DFT results

formula & space group & system & functional & result \\
\hline
ZrWMoS6 & - & sheet & r2SCAN meta-GGA & length of lattice vector a 3.304 Å; b-axis length 17.29 Å; vertical height h between the lowest and highest atoms 3.194 Å \\
cubic Ca$_2$Rh & Fm$\bar{3}$m, #225 & lead substitutional on rhodium, 1-in-16 replacement & r2SCAN meta-GGA & length of lattice vector a 6.920 Å; average bond length at the dopant site (8 nearest neighbors) 3.178 Å; per-atom volume change ΔV/V$_0$ 1.798 % \\
ZrSi2 & C2/c & Zn substituting for Si (next to 2 Si and 6 Zr), 1 in 20 & r2SCAN meta-GGA & length of lattice vector a 3.693 Å; b-axis length 14.82 Å; lattice parameter c 3.681 Å; average bond length at the dopant site (8 nearest neighbors) 2.737 Å; per-atom volume change ΔV/V$_0$ 0.196 % \\
cubic Ti$_3$Sn & Pm$\bar{3}$m, #221 & arsenic substitutional on tin, 1-in-8 replacement & r2SCAN meta-GGA & length of lattice vector a 4.133 Å; average bond length at the dopant site (12 nearest neighbors) 2.837 Å; per-atom volume change ΔV/V$_0$ -1.534 % \\
rhombohedral GeBi$_2$S$_2$Te$_2$ & R3m, #160 & - & r2SCAN+rVV10 & length of lattice vector a 4.121 Å; lattice parameter c 40.32 Å; density 6.803 g/cm3; mean nearest-neighbour distance 2.868 Å; average interlayer spacing 13.44 Å \\
trigonal copper(I) hexafluoroantimonate (CuSbF$_6$) & P$\bar{3}$1c, #163 & - & r2SCAN meta-GGA & length of lattice vector a 5.157 Å; lattice parameter c 9.753 Å \\
kagome-staircase nickel orthovanadate & - & gold substitutional on nickel (site 2 of 2), 1-in-6 replacement & r2SCAN meta-GGA & length of lattice vector a 5.915 Å; b-axis length 11.51 Å; lattice parameter c 8.409 Å; average bond length at the dopant site (6 nearest neighbors) 2.257 Å; per-atom volume change ΔV/V$_0$ 4.501 % \\
tetragonal FeRhNi$_6$ & P4/mmm, #123 & cobalt substitutional on iron, 1-in-4 replacement & DFT (PBEsol) & length of lattice vector a 5.002 Å; lattice parameter c 3.509 Å; average bond length at the dopant site (12 nearest neighbors) 2.473 Å; per-atom volume change ΔV/V$_0$ -0.245 % \\